Calculated properties

[r2SCAN+D3(BJ)] monoclinic MoW3S3Se5 (space group No. 6), point defect Se_W^{0} (next to 2 S and 4 Se), 24 atoms per supercell: mean outward relaxation of the nearest neighbours around the defect = 0.077 Å, largest displacement of a host atom = 0.153 Å
[DFT (r2SCAN)] tetragonal AuPt (space group No. 129), (110) slab, 7.9 Å thin film: work function Φ = 5.38 eV
[MS0] ScPd2Sn (space group P63/mmc): calculated Eg = 0.00 eV; vs expt.: ScPd2Sn (BiF3 type, Fm-3m): band gap = 0 eV (a metal, no gap)
[DFT (r2SCAN)] monoclinic InMg7 (space group No. 12), point defect V_In^{0}, 32 atoms per supercell: mean outward relaxation of the nearest neighbours around the defect = 0.001 Å, largest displacement of a host atom = 0.040 Å
[DFT (r2SCAN)] tetragonal GaNiFe2 (space group No. 123): near-Fermi-level density of states (DOS, window half-width ≈ 0.4 eV) = 0.598 states/eV per atom, spin polarisation near the Fermi level = -51.75 %, highest spin magnetic moment among all atomic sites = 2.662 μB
[DFT (PBEsol)] monoclinic AlV8Ge2 (space group No. 12), (001) slab, 11.2 Å thin film: calculated Eg = 0.00 eV
[hybrid DFT (HSE06)] trigonal CuAcTeO6 (space group No. 149), (11-20) slab, 10.4 Å thin film: magnetic moment per atom = 0.11 μB/atom
[DFT (r2SCAN)] Ta2Co6B (space group Fm-3m), (111) surface, 8.5 Å film (remark: doubtful): specific surface energy = 2.61 J/m2